DFT results

Mg5CuAg6 (space group Immm) / r²SCAN / formation energy from the elements -0.15 eV/atom
Tl3PaPu2Te6 (space group C2/m) / r2SCAN+rVV10 / formation energy from the elements -0.97 eV/atom
Mg14FeSn (space group Amm2) / r²SCAN / formation energy from the elements 0.05 eV/atom
CaCeAs2 (space group R-3m) / r2SCAN+rVV10 / formation energy from the elements -1.51 eV/atom
Ni2IrZn3 (space group P-3m1) / r²SCAN / formation energy from the elements -0.25 eV/atom
BaCd11 (space group I41/amd) / r²SCAN / formation energy from the elements -0.20 eV/atom
TmAu (space group Cmcm) / r²SCAN / formation energy from the elements -1.01 eV/atom
C15H9F5N2O (space group P-1) / r2SCAN+rVV10 / formation energy from the elements -0.30 eV/atom